Calculations on a Ga atom (bonded to 4 O; 3.83 Å from the defect) at an O vacancy (charge 0; the missing O was bonded to 2 In, 1 Ga and 1 Zn; nearest metals In at 1.4 Å, Ga at 1.6 Å, In at 2.5 Å, Zn at 2.6 Å and Ga at 3.7 Å) in a-In–Ga–Zn–O with cation ratio In:Ga:Zn = 1:3:2 with HSE06 on r²SCAN geometries (remark: such values missed their lab check; a learned potential made the glass) yield a ⁷¹Ga quadrupole coupling constant (C_Q) of 18.6 MHz. With HSE06 ΔSCF on r²SCAN+rVV10 geometries, we obtain for a C atom (in C3H7Cl2Si; bonded to 3 H and C) of reacted Si(nPr)Cl3 (split into C3H7Cl2Si (on O and Zr) and Cl (on Zr)) on hydroxyl-covered monoclinic ZrO2(-111) with a bridging OH density of 4.5 × 10¹⁴ cm⁻² (adsorbed at an areal density of 0.75/nm²) (remark: not checked against measurements; other products may be lower) a core-level C 1s binding-energy shift (relative to C bonded to 3 H and C in gaseous Si(nPr)Cl3) of -1.59 eV. Calculations on an F atom (in C4F6, which has no bond to the surface; bonded to C; F-C 1.35 Å; one of 4 alike) of reacted octafluorocyclobutane (split into C4F6 (with no bond to the surface) and 2 × F (on Si)) on clean Si(100)-p(2×2) with buckled dimers (adsorbed at an areal density of 0.85/nm²) with HSE06 ΔSCF on r²SCAN+rVV10 geometries (remark: not checked against measurements; other products may be lower) yield a F 1s core-electron binding energy shift (ΔCEBE) relative to F bound to C in an isolated C4F8 molecule of -1.63 eV. With ωB97X-D3(BJ), we obtain for gaseous MoO(acac) (name: (acetylacetonato)oxomolybdenum) (remark: a ground state's spin is unsure) a zero point energy (ZPE) of 3.166 eV.